First-principles data

r2SCAN+rVV10 run on Cs4TeI2 (Cmmm) finished: volume = 67 Å³/atom
r2SCAN+rVV10 run on In2SiCl6 (Fm-3m) finished: volume = 24 Å³/atom
r²SCAN run on Cu2AlBSe4 (I-4) finished: volume = 19 Å³/atom
r²SCAN run on Ti4Be2C5 (P-3m1) finished: volume = 9 Å³/atom
r²SCAN run on SrHfTi2O7 (I-4m2) finished: volume = 12 Å³/atom
r2SCAN+rVV10 run on CdBe4Te5 (P-4m2) finished: volume = 25 Å³/atom
r2SCAN+U run on Bi2CoPdO5 (P2/m) finished: volume = 14 Å³/atom
r²SCAN run on Si3H4 (P3) finished: volume = 14 Å³/atom
HSE06+D3 run on Sn(PF6)2 (Pa-3) finished: volume = 13 Å³/atom
r2SCAN0 run on cubic perovskite barium metasilicate finished: volume = 11 Å³/atom
r2SCAN+U+rVV10 run on LuCuO3 (Pbcm) finished: volume = 11 Å³/atom
r²SCAN run on CaTaN2 (P63/mmc) finished: volume = 12 Å³/atom